We ran DFT (PBEsol) on the [11-2]-oriented open step edge on the (111) face of Ni (Fm-3m) (unreconstructed, one layer high, from the vicinal (243) surface with terraces 7.3 Å wide, for the Ni atom with 6 neighbours within 2.94 Å) and found that its outward displacement from the bulk site (normal to the vicinal surface) is -0.13 Å, its mean change in its bond lengths from the bulk is -2.7 %, its centre of its occupied d states (relative to the Fermi level) is -1.62 eV and its atomic magnetic moment is 0.77 μB.
We ran DFT (PBEsol) on the [0-11]-oriented step edge, as found on vicinal surfaces inclined toward (100), on the (211) face of W (Im-3m) (unreconstructed, one layer high, from the vicinal (12 5 5) surface with terraces 15.5 Å wide, mean over the W atoms with 8 neighbours within 3.28 Å) and found that its outward displacement from the bulk site (normal to the vicinal surface) is -0.16 Å, its mean change in its bond lengths from the bulk is -2.6 % and its centre of its occupied d states (relative to the Fermi level) is -2.23 eV.
When Al3 Ni2 (10-10) (P-3m1) (D513 structure, 17.3 Å slab, relaxed in the 1×1 cell, cut between atomic planes 1.16 Å apart, with Al outermost on one side and Ni and Al on the other, on the side cut with Al outermost, for the Ni atom 1.05 Å below the outermost atom) is calculated with DFT (r2SCAN), the outward displacement from the bulk site is 0.04 Å, the lateral displacement from the bulk site is 0.04 Å, the Bader charge is -2.82 e and the shortest Ni-Al distance is 2.289 Å.
We ran DFT (PBEsol) on a kink in the [1-10]-oriented step on the (110) surface of Rh (Fm-3m) (unreconstructed, from the vicinal (15 17 -3) surface with kinks 8.0 Å apart and terraces 10.1 Å wide, mean over the Rh atoms with 11 neighbours within 3.20 Å) and found that its outward displacement from the bulk site (normal to the vicinal surface) is 0.02 Å, its mean change in its bond lengths from the bulk is -0.5 % and its centre of its occupied d states (relative to the Fermi level) is -2.99 eV.
When a kink in the A-type step on the (111) surface of Al (Fm-3m) (unreconstructed, from the vicinal (15 13 23) surface with kinks 12.8 Å apart and terraces 9.3 Å wide, for the Al atom with 8 neighbours within 3.41 Å) is calculated with DFT (PBEsol), the outward displacement from the bulk site (normal to the vicinal surface) is -0.01 Å and the mean change in its bond lengths from the bulk is -0.2 %.
When Ga1 In1 O4 Zn1 (0001) (R3m) (cation-ordered R3m structure, 17.2 Å slab, relaxed in the 1×1 cell, cut between atomic planes 1.96 Å apart, with O outermost on one side and Ga and O on the other, on the side cut with O outermost, for the Zn atom 0.32 Å below the outermost atom) is calculated with DFT (r2SCAN) (remark: a lower structure may be missing; may depend on the slab's thickness), the outward displacement from the bulk site is 0.03 Å, the lateral displacement from the bulk site is 0.00 Å, the Bader charge is 1.35 e, the shortest Zn-O distance is 1.939 Å and the atomic magnetic moment is 0.05 μB.
When Hf (0001) (P6$_3$/mmc) (20.1 Å slab, relaxed in the 1×1 cell, cut between atomic planes 2.52 Å apart, for the Hf atom 2.38 Å below the outermost atom) is calculated with DFT (r2SCAN) (remark: r2SCAN probably overstates the clean faces' magnetism), the outward displacement from the bulk site is 0.06 Å, the lateral displacement from the bulk site is 0.00 Å, the Bader charge is 0.19 e, the shortest Hf-Hf distance is 3.009 Å and the atomic magnetic moment is 0.03 μB.
When Au1 Cu1 (100) (P4/mmm) (L10 structure, 16.1 Å slab, relaxed in the 1×1 cell, cut between atomic planes 2.01 Å apart, with Cu and Au outermost on both sides, for the Cu atom 0.10 Å below the outermost atom) is calculated with DFT (r2SCAN), the outward displacement from the bulk site is -0.10 Å, the lateral displacement from the bulk site is 0.00 Å, the Bader charge is 0.31 e and the shortest Cu-Au distance is 2.633 Å.